DFT results

[PET-OMat-S (machine-learned potential)] In2AlSb3 (space group #156), neutral vacant Al site (Va_Al), 24-atom supercell, referenced to the pure elements: formation enthalpy = 2.07 eV
[SevenNet-0 (machine-learned potential)] Ti2Pt2SiGe (space group #115), neutral Pt on the Ti site (Pt_Ti) (site 1 of 2), 24-atom supercell, referenced to the pure elements: formation enthalpy = 2.23 eV
[MACE-MPA-0+D3(BJ) (machine-learned potential)] GaAl4P5 (space group #8), neutral P on the Al site (P_Al) (site 2 of 4), 30-atom supercell, referenced to the pure elements: formation enthalpy = 2.61 eV
[SevenNet-l3i5+D3(BJ) (machine-learned potential)] PZT 50/50 (space group #8), neutral vacant O site (Va_O) (next to 1 Ti and 1 Zr), 30-atom supercell, referenced to the pure elements: formation enthalpy = 5.20 eV
[PET-MAD-S 1.6 (machine-learned potential)] δ-hafnium nitride, neutral vacant Hf site (Va_Hf), N-rich environment, 32 atoms per supercell: formation enthalpy = -2.18 eV
[PET-MAD-S 1.6 (machine-learned potential)] LaIn3 (space group #221), neutral vacant In site (Va_In), La-rich environment, 32 atoms per supercell: formation enthalpy = 0.50 eV
[DFT (r2SCAN)] gallium antimonide-I, neutral Ga on the Sb site (Ga_Sb), Sb-rich environment, 32 atoms per supercell (remark: doubtful): formation enthalpy = 1.41 eV
[DFT-PBE] In2Ga3Sb5 (space group #1), neutral vacant Sb site (Va_Sb) (site 2 of 5), 30-atom supercell, referenced to the pure elements (remark: doubtful): formation enthalpy = 1.73 eV
[MACE-MPA-0 (machine-learned potential)] Y3TlZnP4 (space group #215), neutral vacant Zn site (Va_Zn), 36-atom supercell, referenced to the pure elements: formation enthalpy = 1.28 eV
[r²SCAN+D4] Ga5AlSb6 (space group P3m1), neutral Al interstitial, 36-atom cell, from the pure elements (remark: doubtful: it includes the strain energy of another functional's geometry): formation enthalpy = 2.47 eV
[PBE+D3(BJ)] WNbS3Te (space group #156), neutral vacant S site (Va_S) (site 2 of 3), 24-atom supercell, referenced to the pure elements: formation enthalpy = 3.83 eV
[rVV10] Ge2As2Te5 (space group #164), neutral vacant As site (Va_As), 36-atom supercell, referenced to the pure elements (remark: doubtful): formation enthalpy = 0.46 eV
[DFT (r2SCAN)] Cu3Al (space group #47), neutral vacant Al site (Va_Al), Al-rich environment, 32 atoms per supercell: formation enthalpy = 1.66 eV
[PBE+D3(BJ)] zirconium trichloride (space group #193), neutral Zr interstitial (Zr_i), Zr-rich environment, 24 atoms per supercell: formation enthalpy = 1.62 eV
[PET-OMat-S (machine-learned potential)] Th2SiGe (space group #26), neutral vacant Th site (Va_Th) (next to 4 Ge and 3 Si), 32-atom supercell, referenced to the pure elements: formation enthalpy = 2.93 eV
[DFT-PBEsol] yttrium hexaboride (space group #221), neutral interstitial N (N_i), Y-rich environment, 28 atoms per supercell: formation enthalpy = 1.05 eV